Task: estimate the r2SCAN+rVV10 result for K2ZnZrSe3S (space group Cm).
Answer: energy above competing phases 24 meV/atom

Task: estimate the r2SCAN meta-GGA result for AuIrMn₂ (space group P4/nmm) (remark: with spin-orbit coupling).
Answer: energy above competing phases 52 meV/atom

Task: estimate the r2SCAN meta-GGA result for ZnSnF4 (space group C2/c).
Answer: energy above competing phases 23 meV/atom

Q: What does r2SCAN meta-GGA give for Al₂BeSi₃₄C₃₆ (space group Cm)?
A: The energy above competing phases is 29 meV/atom.

Task: estimate the r2SCAN meta-GGA result for Zn₆Pd₆Rh₂Te (space group P4mm).
Answer: energy above competing phases 53 meV/atom

Task: estimate the r2SCAN meta-GGA result for Mo36N19 (space group Cm).
Answer: energy above competing phases 19 meV/atom and states at Fermi level 0.45 per eV per atom

Q: What does r2SCAN meta-GGA give for Nb₄Zr₄Si₈Sb₄Se₃S (space group P4mm)?
A: The energy above competing phases is 10 meV/atom and the states at Fermi level is 0.19 per eV per atom.

Task: estimate the r2SCAN meta-GGA result for Cd₁₈Zr₃₆N₁₉ (space group Amm2).
Answer: energy above competing phases 24 meV/atom and states at Fermi level 0.44 per eV per atom

Task: estimate the HSE06 hybrid DFT result for TiSi₂O₆ (space group C2/c).
Answer: energy above competing phases 39 meV/atom

Task: estimate the r2SCAN+rVV10 result for Ga₁₂SbAs₂P₉ (space group Cm).
Answer: energy above competing phases 32 meV/atom

Task: estimate the r2SCAN meta-GGA result for PaGdO₄ (space group R3̄m).
Answer: energy above competing phases -176 meV/atom

Task: estimate the r2SCAN meta-GGA result for AlLiSi₂C₃ (space group P6₃/mmc).
Answer: energy above competing phases 160 meV/atom

Task: estimate the r2SCAN meta-GGA result for TiSi5O12 (space group C2).
Answer: energy above competing phases 33 meV/atom

Q: What does r2SCAN meta-GGA give for SrZrN2 (space group P4/nmm)?
A: The energy above competing phases is -88 meV/atom.

Task: estimate the r2SCAN+rVV10 result for Na3SbO (space group P21).
Answer: energy above competing phases 37 meV/atom

Task: estimate the r2SCAN meta-GGA result for InPO4 (space group I41/amd).
Answer: energy above competing phases 38 meV/atom

Q: What does r2SCAN meta-GGA give for Zr₆Ge₂Si (space group P6̄2m)?
A: The energy above competing phases is 20 meV/atom and the states at Fermi level is 0.48 per eV per atom.

Task: estimate the r2SCAN meta-GGA result for Ca₂₀Si₈O₄₂C₃ (space group P1).
Answer: energy above competing phases 45 meV/atom and cohesive energy 6.13 eV/atom

Q: What does r2SCAN meta-GGA give for TiAgO₂F (space group Ima2)?
A: The energy above competing phases is 18 meV/atom.

Task: estimate the r2SCAN+rVV10 result for Bi₆LaSbS₁₂ (space group P2₁/m).
Answer: energy above competing phases 14 meV/atom

Q: What does r2SCAN meta-GGA give for Ta₂₆CsS₄ (space group P4/mmm) (remark: with spin-orbit coupling)?
A: The energy above competing phases is 33 meV/atom.

Q: What does r2SCAN+U give for NiMg₄O₅ (space group Ama2)?
A: The energy above competing phases is 74 meV/atom.

Q: What does r2SCAN meta-GGA give for TaGa₄Zn₈Sb₃N₁₆ (space group P1)?
A: The energy above competing phases is 22 meV/atom.

Task: estimate the r2SCAN+D4 result for TiAsTe₄ (space group Cm).
Answer: energy above competing phases 31 meV/atom and states at Fermi level 0.02 per eV per atom